Simulation summary

formula	system	theory	remark	E_reversed − E_initial (dopants fixed in place) [meV per formula unit]	half of the polarisation reversal 2P_s along the c-axis [μC cm⁻²]
ZrO2 (polar orthorhombic, No. 29) doped with Sc and Mo on 12.5% and 6.25% of the cation sites respectively	stress-free, one quasi-random Zr26Sc4Mo2O64 cell, uniform polarization reversal with the polar and spacer layers swapping roles	r²SCAN	not checked against measurements	-2.3	44.8
ZrO2 (polar orthorhombic, No. 29) doped with Mg and Mo on 6.25% and 6.25% of the cation sites respectively	stress-free, one quasi-random Zr28Mg2Mo2O64 cell, uniform polarization reversal with the polar and spacer layers swapping roles	GGA-PBEsol	not checked against measurements	4.3	53.1
Pca21 Y:HfO2 (6.25% Y on the cation sublattice, 1.56% compensating V_O on the O sublattice, dopants filling adjacent (001) cation planes in sequence)	stress-free, Hf30Y2O63 cell, uniform polarization reversal with the polar and spacer layers swapping roles	LDA	not checked against measurements	14.1	52.1
HfO2 (polar orthorhombic, No. 29) doped with Al and P on 3.12% and 3.12% of the cation sites respectively	stress-free, one quasi-random Hf30AlPO64 cell, uniform polarization reversal with the polar and spacer layers swapping roles	LDA	not checked against measurements; a more distorted form of the stress-free polar phase is lower	-12.1	48.4
ZrO2 (polar orthorhombic, No. 29) doped with Mg and Nb on 6.25% and 12.5% of the cation sites respectively	stress-free, one quasi-random Zr26Nb4Mg2O64 cell, uniform polarization reversal with the polar and spacer layers swapping roles	r2SCAN+rVV10	not checked against measurements	0.7	52.7
vacancy-compensated Be-doped Pca2₁ HfO2, Be on 3.12% of cation sites and vacancies on 1.56% of O sites	(111) film at 0% biaxial strain, one quasi-random Hf31BeO63 cell, uniform polarization reversal with the polar and spacer layers swapping roles	GGA-PBEsol	not checked against measurements	-3.5	48.0
polar orthorhombic (Pca21) Hf0.75Zr0.25O2 with Mg on 3.12% of the cation sites and compensating vacancies on 1.56% of the O sites	stress-free, one quasi-random Hf23Zr8MgO63 cell, uniform polarization reversal with the polar and spacer layers swapping roles	GGA-PBEsol	not checked against measurements	19.5	50.8